HSE06 predicts that AlPtPd₂ in #123 has a density of states within about 0.2 eV of the Fermi energy of 0.322 states/eV per atom, a mean Fermi speed of 8.871 10⁵ m/s, a polycrystalline shear modulus in the Voigt-Reuss-Hill approximation of 61.44 GPa, a polycrystalline Young's modulus (Hill) of 166.7 GPa, an elastic stiffness coefficient c11 of 264.6 GPa and an elastic stiffness coefficient c12 of 139.7 GPa. r²SCAN+SOC predicts that Mo4Si2CN in P-3m1 (on the lattice of Ti4Si2CN) has a density of states within about 0.2 eV of the Fermi energy of 0.843 states/eV per atom. r2SCAN predicts that ZnPtLa in #187 has a density of states within about 0.2 eV of the Fermi energy of 0.620 states/eV per atom, a mean Fermi speed of 4.842 10⁵ m/s, a directionally averaged bare plasma frequency of 4.662 eV, an unscreened plasma energy in the basal plane of 4.901 eV, a ħω_p,c of 4.144 eV and a bulk resistivity × MFP, directional mean of 13.27 10⁻¹⁶ Ω m². r²SCAN+rVV10 gives L21 MnCo₂Sb a density of states within about 0.2 eV of the Fermi energy of 0.193 states/eV per atom, a mean Fermi speed of 8.288 10⁵ m/s, an electron spin polarization in an energy window around EF of 99.90 % and a largest on-site spin moment of 3.652 μB.